Q: What does HSE06 give for Fe_{i} in wurtzite AlN in P63mc, #186 (uncharged, 2 unpaired e⁻)?
A: The smallest eigenvalue of the on-site force-constant matrix of Fe is 10.5 eV/Å², the on-site force constant of Fe along the intermediate principal axis is 22.5 eV/Å² and the on-site IFC of Fe (stiffest axis) is 22.5 eV/Å².

Q: What does PBEsol give for Fe_{i} in 4H-SiC (4H, neutral charge state, 2 unpaired electrons) (remark: from a small supercell, whose images affect the defect strongly; rough, as its distortion may be an artifact of one k-point)?
A: The smallest eigenvalue of the on-site force-constant matrix of Fe is 13.6 eV/Å², the on-site force constant of Fe along the intermediate principal axis is 19.7 eV/Å² and the on-site IFC of Fe (stiffest axis) is 22.5 eV/Å².